DFT-r2SCAN run on HfMgS2 [P63/mmc, No. 194] finished: formation energy per atom = -1.53 eV atom⁻¹
DFT-r2SCAN run on F9KTi2 [P4/mmm, No. 123] finished: ρ = 2.19 g cm⁻³, E_coh = 5.04 eV atom⁻¹
DFT-PBE run on GaPd3 [I4/mcm, No. 140] finished: bulk modulus = 153 GPa
DFT-r2SCAN run on As4Ba2CoMn3 [C2/m, No. 12] finished: formation energy per atom = -0.86 eV atom⁻¹
r²SCAN+rVV10 run on Ca5Sb4 [Cmce, No. 64] finished: formation energy per atom = -1.19 eV atom⁻¹
DFT-r2SCAN run on CdTcO3 [Pnma] finished: mean atomic volume = 11.4 Å³ per atom
DFT-r2SCAN run on B4CaLiRh4 [F222, No. 22] finished: net spin moment = 0.00 μB/atom
r²SCAN+U run on FeO5S [P-1, No. 2] finished: ρ = 2.24 g cm⁻³
DFT-HSE06 run on RbPdF3 [R-3m] finished: mean atomic volume = 17.6 Å³ per atom
r²SCAN+rVV10 run on AgBi2Cs4Rb [R-3m, No. 166] finished: formation energy per atom = -0.47 eV atom⁻¹
DFT-r2SCAN run on Lu2GaNbO6 [P21/c] finished: ρ = 7.51 g cm⁻³, decomposition energy ΔE_d (compound minus competing phases) = 267 meV atom⁻¹, E_coh = 6.43 eV atom⁻¹
PET-OMat, harmonic, on a structure that the potential relaxed and DFT didn't run on Fe5Li3Mo2O10 [P-1, No. 2] finished: wavenumber of the lowest-lying q = 0 optical phonon computed with an ML potential (negative for an unstable mode) = 106 cm⁻¹, ML-potential frequency of the top Gamma-point phonon excluding the LO shift = 640 cm⁻¹, lowest phonon frequency at cell-doubling wavevectors from a machine-learning potential (negative if imaginary) = 62 cm⁻¹, most negative phonon frequency (MLIP, 0 if no imaginary modes) = 0 cm⁻¹, phonon ω_max (MLIP) = 641 cm⁻¹, average phonon frequency from a machine-learning interatomic potential = 302 cm⁻¹
DFT-r2SCAN run on Al3GeSm [I4mm, No. 107] finished: formation energy per atom = -0.35 eV atom⁻¹
DFT-r2SCAN run on Na2Ba2Ir2O9 [P-3m1] finished: max. atomic moment = 0.94 μB, J_s = 0.00 T, energy of the lowest non-ferromagnetic order relative to the ferromagnetic state = -163 meV per magnetic atom
DFT-PBE run on C40 NbSi2 finished: net spin moment = 0.00 μB/atom
r²SCAN+D4 run on Br3Cl4P2 [R3, No. 146] finished: formation energy per atom = -0.60 eV atom⁻¹
r²SCAN+rVV10 run on Eu3BiO6 [R3] finished: formation energy per atom = -2.67 eV atom⁻¹
r²SCANh run on PbBi2O4Br2 [I4/mmm] finished: formation energy per atom = -1.07 eV atom⁻¹
DFT-r2SCAN run on CuNd2Zn [Fm-3m, No. 225] finished: formation energy per atom = -0.22 eV atom⁻¹
DFT-r2SCAN run on MnVO3 [Cc] finished: mean atomic volume = 10.1 Å³ per atom
DFT-r2SCAN run on NiS4Zr2 [C2/m, No. 12] finished: mean atomic volume = 18.4 Å³ per atom
r²SCAN+D4 run on ClH4P [P63mc, No. 186] finished: mean atomic volume = 15.0 Å³ per atom
r²SCAN+U run on CsAgMnF6 [F-43m] finished: formation energy per atom = -2.44 eV atom⁻¹
HSE06+D3 run on ClGeH3 [Cmc21, No. 36] finished: net spin moment = 0.00 μB/atom
DFT-r2SCAN run on MnN2Sr [P21, No. 4] finished: net spin moment = 0.00 μB/atom
DFT-r2SCAN run on AlF6LiMg [P2, No. 3] finished: mean atomic volume = 9.7 Å³ per atom
DFT-r2SCAN run on xenotime-type AsGdO4 finished: formation energy per atom = -2.57 eV atom⁻¹
DFT-r2SCAN run on Au3NaSe2 [P-3m1, No. 164] finished: net spin moment = 0.00 μB/atom
DFT-PBE run on Ba3I2O4Si [C2/c, No. 15] finished: net spin moment = 0.00 μB/atom
r²SCAN+rVV10 run on VPO4 [Pmn21] finished: net spin moment = 0.33 μB/atom
DFT-r2SCAN run on Fe12Si5Zr2 [C2, No. 5] finished: ρ = 6.80 g cm⁻³, decomposition energy ΔE_d (compound minus competing phases) = 81 meV atom⁻¹, E_coh = 5.05 eV atom⁻¹, density of states at the Fermi level = 0.60 per eV per atom
DFT-r2SCAN run on Gd2RuH6 [Fm-3m] finished: mean atomic volume = 10.4 Å³ per atom